DFT results

crystal; symmetry; functional; remark; piezoelectric coefficient d11 [pC/N]; piezoelectric coefficient d12 [pC/N]; piezoelectric coefficient d13 [pC/N]; piezoelectric coefficient d15 [pC/N]; piezoelectric coefficient d24 [pC/N]; piezoelectric coefficient d26 [pC/N]
ordered Sn0.25Ge0.75Se; Pm; r2SCAN+rVV10 and r2SCAN; signs depend on the cell's orientation; 13.3; -3.4; -2.4; 3.9; 1.3; 6.6